ZnCu₂SI₂ (space group Cmc2₁) | r2SCAN+rVV10 | Bader partial charge averaged over Cu sites: 0.41 e | Bader partial charge averaged over Zn sites: 0.88 e | Bader partial charge averaged over S sites: -0.90 e | Bader partial charge averaged over I sites: -0.40 e
C13H13ClN2O (space group P-1) | r2SCAN+rVV10 | Bader partial charge averaged over C sites: 0.12 e | Bader partial charge averaged over H sites: 0.23 e | Bader partial charge averaged over O sites: -1.22 e | Bader partial charge averaged over N sites: -1.33 e | Bader partial charge averaged over Cl sites: -0.76 e
Li₅NaAt₆ (space group C2/m) | r2SCAN+rVV10 | Bader partial charge averaged over Na sites: 0.85 e | Bader partial charge averaged over Li sites: 0.91 e | Bader partial charge averaged over At sites: -0.90 e
ZnH₂Cl₂ (space group P4₂/mmc) | r2SCAN+rVV10 | Bader partial charge averaged over Zn sites: 1.18 e | Bader partial charge averaged over H sites: 0.00 e | Bader partial charge averaged over Cl sites: -0.59 e
PdLiNaSe₂ (space group Cmc2₁) | DFT (r2SCAN) | Bader partial charge averaged over Na sites: 0.85 e | Bader partial charge averaged over Li sites: 0.90 e | Bader partial charge averaged over Pd sites: 0.01 e | Bader partial charge averaged over Se sites: -0.88 e
Zn₈AuRh₂ (space group C2/m) | DFT (r2SCAN) | Bader partial charge averaged over Rh sites: -0.73 e | Bader partial charge averaged over Au sites: -0.93 e | Bader partial charge averaged over Zn sites: 0.30 e
Fe₄NiCuO₈ (space group C2/m) | r2SCAN+U | Bader partial charge averaged over Cu sites: 1.22 e | Bader partial charge averaged over Ni sites: 1.33 e | Bader partial charge averaged over Fe sites: 1.87 e | Bader partial charge averaged over O sites: -1.26 e
TmTl₂NaF₆ (space group C2/m) | DFT (r2SCAN) | Bader partial charge averaged over Na sites: 0.90 e | Bader partial charge averaged over Tl sites: 0.87 e | Bader partial charge averaged over Tm sites: 2.32 e | Bader partial charge averaged over F sites: -0.83 e
V₃C (space group Pmmn) | DFT (r2SCAN) | Bader partial charge averaged over V sites: 0.63 e | Bader partial charge averaged over C sites: -1.89 e
InNi₅Se (space group P4/mmm) | DFT (r2SCAN) | Bader partial charge averaged over Ni sites: -0.01 e | Bader partial charge averaged over In sites: 0.54 e | Bader partial charge averaged over Se sites: -0.50 e
LiTmSiO4 (space group Pnma) | DFT (r2SCAN) | Bader partial charge averaged over Li sites: 0.91 e | Bader partial charge averaged over Tm sites: 2.27 e | Bader partial charge averaged over Si sites: 3.30 e | Bader partial charge averaged over O sites: -1.62 e
AgNi₃Hf₂ (space group P4mm) | DFT (r2SCAN) | Bader partial charge averaged over Hf sites: 1.54 e | Bader partial charge averaged over Ni sites: -0.79 e | Bader partial charge averaged over Ag sites: -0.70 e
Zn₆PtPd₂ (space group C2/c) | DFT (r2SCAN) | Bader partial charge averaged over Pd sites: -0.59 e | Bader partial charge averaged over Pt sites: -0.98 e | Bader partial charge averaged over Zn sites: 0.36 e
C₁₂H₁₄Cl₂ (space group P2₁/c) | r2SCAN+rVV10 | Bader partial charge averaged over C sites: 0.02 e | Bader partial charge averaged over H sites: 0.02 e | Bader partial charge averaged over Cl sites: -0.26 e
KRbB₂Br₈ (space group R3̄) | r2SCAN+rVV10 | Bader partial charge averaged over Rb sites: 0.87 e | Bader partial charge averaged over K sites: 0.87 e | Bader partial charge averaged over B sites: 1.53 e | Bader partial charge averaged over Br sites: -0.60 e
Rb2Ni2PoO6 (space group C2/m) | r2SCAN+U | Bader partial charge averaged over Rb sites: 0.86 e | Bader partial charge averaged over Ni sites: 1.31 e | Bader partial charge averaged over Po sites: 2.87 e | Bader partial charge averaged over O sites: -1.20 e